First-principles data

formula & space group & case & functional & result \\
\hline
Al$_4$CaPd$_2$Si$_2$Sr & C2 & -1.2% biaxial strain in the (100) plane & r2SCAN meta-GGA & longest center-to-vertex distance in the Ca coordination polyhedron 3.548 angstrom; perpendicular strain ε$_⊥$ along the (100) normal 1.144 % \\
CuNi$_8$SbSn$_2$ & P3m1 & - & r2SCAN meta-GGA & density of states within about 0.4 eV of the Fermi energy 0.679 states/eV per atom \\
RhTi$_4$Zn & P4/nmm & at 4 GPa & GGA-PBEsol & density of states within about 0.4 eV of the Fermi energy 0.713 states/eV per atom \\
PtS$_3$SeSn & Pm & - & GW (G0W0 from HSE06) & strong optical absorption onset E$_{onset}$ at 10 μm⁻¹ 2.533 eV; reflectance (589 nm) 30.97 %; RI at 589 nm 3.510; 589 nm extinction coefficient 0.000; RI at 193 nm 2.238; 193 nm extinction coefficient 1.737 \\
BrCN & Pmmn & -0.8% biaxial strain in the (010) plane & HSE06+D3 & theoretical VBM–CBM gap 6.50 eV \\
Cu2ZnO4 & Fd-3m & - & GGA-PBEsol & net magnetic moment μ 0.48 Bohr magnetons per atom \\
Sr2ScAuO6 & Fm-3m & - & GGA-PBEsol & enthalpy of formation -2.20 eV atom⁻¹ \\
Cu$_2$HfP$_2$ & P$\bar{3}$m1 & -0.5% biaxial strain in the (0001) plane & TM & mean atomic volume 14.7 Å³/atom \\
Na2ScRuO6 & Fm-3m & - & DFT-LDA & density of states within about 0.2 eV of the Fermi energy 0.304 states/eV per atom \\
Bi$_2$O$_6$RuTi & C2/m & - & r2SCAN meta-GGA & mean atomic volume 12.7 Å³/atom \\
Ag$_2$LiPSe$_4$ & I$\bar{4}$ & - & evGW0@r2SCAN & theoretical direct band gap 2.348 eV \\
SnSiC2 & Pmm2 & - & r2SCAN+rVV10 & mean atomic volume 15.1 Å³/atom \\